- FrK2AgAu2Bi2 (C2/m, monoclinic): DFT-PBEsol calculated VBM–CBM gap 0.58 eV
- Nb6NiCu (Pm-3, cubic): DFT-r2SCAN bulk modulus B0 184 GPa
- SbOBr (P4/nmm), +4.5% biaxial strain in the (001) plane: HSE06+D3 mean atomic volume 20.9 A^3/atom
- MgLa2SiS6 (R-3, rhombohedral): DFT-PBEsol second-order elastic constant C33 107.0 GPa, second-order elastic constant C44 11.39 GPa, Voigt-Reuss-Hill Poisson ratio ν_VRH 0.380, longitudinal acoustic velocity (polycrystalline average) 4.732 km s⁻¹, transverse acoustic velocity vT in polycrystalline form 2.083 km s⁻¹, elastic-constant Debye temperature TD 257.0 K
- Cd4SSe2Te (P4/mmm, tetragonal): DFT-r2SCAN formation enthalpy -0.58 eV per atom
- Ba2Ag2ZnO2Te2 (I4/mmm, tetragonal): r2SCAN+D3(BJ) mean atomic volume 21.8 A^3/atom
- HfZrSe2Te2 (P-3m1, trigonal), (0001) in-plane biaxial strain of +0.5%: vdW-DF-cx N(E) within ~0.4 eV of EF 0.231 states/eV per atom
- Sc2CuAgO4 (P-6m2, hexagonal): DFT-r2SCAN G_VRH 42.64 GPa, Hill-averaged Young's modulus 116.3 GPa, second-order elastic constant C11 219.0 GPa, second-order elastic constant C12 70.41 GPa, second-order elastic constant C13 93.93 GPa
- Ta2Mo5 (I4/mmm, tetragonal): DFT-HSE06 N(E) within ~0.2 eV of EF 0.377 states/eV per atom
- PbCdF4 (P4/mmm, tetragonal), at 5 gigapascals: DFT-PBEsol harmonic mean of the directional hole effective masses 2.151 m0
- YWN3 (Pmc2_1, orthorhombic): AM05 calculated smallest valence-to-conduction band gap at the same k-point 1.825 eV
- Zn4HgSeTe4 (P1, triclinic), (001) in-plane biaxial strain of +2.4%: r2SCAN0 calculated VBM–CBM gap 2.25 eV
- Re2SSeTe2 (P3m1, trigonal): rev-vdW-DF2 mean atomic volume 21.8 A^3/atom
- CH2ClI (Pna2_1, orthorhombic): r2SCAN+D3(BJ) calculated smallest valence-to-conduction band gap at the same k-point 3.779 eV
- cubic spinel CoFe2O4: DFT-r2SCAN mean atomic volume 10.7 A^3/atom
- Pt3TiTeSe7 (Cm, monoclinic), (001) in-plane biaxial strain of +0.8%: r2SCAN+D3(BJ) mean atomic volume 22.8 A^3/atom